Calculated properties

| Formula | Theory | Remark | Result |
|---|---|---|---|
| glassy P8Se92 | r2SCAN with HSE06's shift | a learned potential made the glass; this method failed a lab check: Tauc gap, between like materials | theoretical Tauc gap 1.50 eV |
| glassy Si0.57Ge0.19Al0.12Zr0.12O1.94 | r2SCAN+rVV10 | a learned potential made the glass | density 2.878 g/cm³; Young's modulus 62.7 GPa; mean coordination of the cations 4.20; mean bond length 1.723 Å; formation energy -2.81 eV/atom |